First-principles data

Ti-doped Σ9 (114)[1-10] symmetric tilt grain boundary in bcc Mo, area per solute atom of 0.84 nm²
functional: r²SCAN
remark: only its sign was checked against measurements
free-surface minus interface segregation energy per solute atom (Rice-Wang, negative = embrittling), with the most stable site on either fracture surface: 0.12 eV
Δ(2γ_int), solute at its most stable site on either fracture surface: 0.02 J m⁻²

a Si dangling bond (backed by two Si and one O) with added NH2 near the interface of HfO2/SiO2 on Si(001), 0.6 Å into the Si from interface 1, the upper (001) face of Si against SiO2
functional: r²SCAN
remark: one site in one model; the site was built around H, so may be tight; a lower structure may be missing; not checked against measurements
passivation reaction energy (negative if exothermic) exchanging atoms with N2 molecules and H2 molecules (Fermi level at mid-gap of Si): -2.49 eV
passivation energy with NH3, releasing 1/2 H2 (negative if exothermic, Fermi level at Si midgap): -1.50 eV

tetragonal MoSi2 (I4/mmm), Cl-on-Si substitution
functional: RPBE
remark: not checked against measurements
ΔE_f relative to the most stable Cl site (Mo-rich limit set by E_f = 0 for a native defect): 0.00 eV
ΔE_f relative to the most stable Cl site (Si-rich limit set by E_f = 0 for a native defect): 2.19 eV
relative formation energy of Cl (most stable site = 0) at chemical potentials midway between the two limits: 0.00 eV

antipolar Pbca phase of HfO2 with 3.12% of the cations replaced by Al, another 3.12% by Sc and 1.56% of the O atoms removed for charge compensation, 0 GPa, Hf30AlScO63 quasirandom supercell, single configuration
functional: r2SCAN+rVV10
remark: not checked against measurements
shortest axis of the pseudocubic unit cell: 4.988 Å
median of the three pseudocubic lattice parameters: 5.030 Å
longest pseudocubic lattice parameter: 5.206 Å

gaseous RhCp(CO)(NCMe)⁻, doublet, rearranged, anion of: (acetonitrile)(carbonyl)(cyclopentadienyl)rhodium
functional: ωB97X-D3(BJ)
ZPE correction: 3.730 eV

amorphous indium-zinc oxide (1:1 In:Zn), O atom (neighbours Zn at 1.95 Å (which has 4 O), In at 2.09 Å (5 O), In at 2.11 Å (5 O); 2.64 Å from the defect) at an O vacancy (charge +1; the missing O was bonded to 2 In and 1 Zn; nearest metals In at 1.9 Å, In at 2.0 Å, Zn at 2.1 Å, Zn at 3.4 Å and Zn at 3.4 Å)
functional: LAK on r2SCAN geometries
remark: not checked against measurements; a learned potential made the glass; it may ionize in a larger cell; this form is never the stable one in HSE06
¹⁷O a_iso: -52.0 MHz
smallest-magnitude principal value of the ¹⁷O hyperfine tensor: -45.2 MHz
principal value of A(¹⁷O) with the second-largest magnitude: -45.8 MHz
principal ¹⁷O hyperfine coupling constant of largest magnitude: -65.0 MHz

a parallel bilayer of H-WTe2 on H-MoTe2 in AbA CaC stacking, sites lettered from the bottom, anions in capitals, strained to a common lattice
functional: HSE06 on r2SCAN+rVV10 geometries
remark: not checked against measurements
calculated VBM–CBM gap: 1.38 eV

the reaction Cu(iPr-amd)* → Cu(CH3CH(CH2)NC(CH3)NCH(CH3)CH3)* + H* on Al-terminated θ-CuAl2(001) precovered with 6.6 CH3 per nm², 1.83 nm² cell, iPr-amd: N,N'-diisopropylacetamidinate
functional: harmonic transition-state theory on rev-vdW-DF2
remark: this method missed its lab check on clean surfaces' barriers; the surface itself rearranges; the layer rearranges into a higher form than its reference, and a lower one may exist; may be too fast, as any rise to the separated fragments isn't counted
base-10 logarithm of the forward reaction rate constant in s⁻¹ at 200 °C: -4.7
base-10 logarithm of the forward reaction rate constant in s⁻¹ at 300 °C: -1.7
base-10 logarithm of the forward reaction rate constant in s⁻¹ at 400 °C: 0.4
log10 of the reactive sticking probability at 300 °C, assuming no blocking by the layer: 0.0

the gas-phase dissociation ReO2F2 → ReO2F + F
functional: r2SCAN-D4//ωB97X-D3(BJ)
remark: not checked against measurements
0 K bond dissociation energy: 4.53 eV

aqueous cleavage of the Si-O bond of SiF3-OPO(OH)2 (a cluster model of phosphosilicate glass) by water (helped by H3PO4), microsolvated by 3 extra waters, 1 mol/L etchant, associative route
functional: PBE0-D3(BJ)/SMD//B3LYP-D4
remark: this method missed its lab check; the change with temperature is unreliable
log10 of the per-bond transition state theory rate in s⁻¹ at 80 °C in 1 M etchant: 9.6
log10 of the per-bond transition state theory rate in s⁻¹ at 160 °C in 1 M etchant: 9.8

amorphous SiO2 with 4.1 OH per nm², Cl atom (in Cl3Hf; bonded to Hf; one of 3 alike) of the adsorbed product of the step O-H* + HfCl4 → O-HfCl3* + HCl, coverage 0.69 per nm²
functional: HSE06 ΔSCF on r2SCAN+rVV10 geometries
remark: its lab check passed, but had no case like this; one small patch, and a learned potential made the glass; the surface is metastable, as it has a lower form; the product may have lower forms
Cl 2p3/2 BE (vs. E_vac of the adsorbate-free surface, one-point calibration to experiment): 204.94 eV

AlN, O-H pair (O_N–H_i), charge +1, spin 1/2, about Cs symmetry, nucleus: Al with 4 N at 1.88 to 1.90 Å, 4.01 Å from the atom with the most spin
functional: r2SCAN on HSE06 geometries
remark: this charge is never the stable one
quadrupole coupling constant C_Q(²⁷Al): 1.90 MHz
site spin magnetisation (Voronoi-cell integration): 0.009 electrons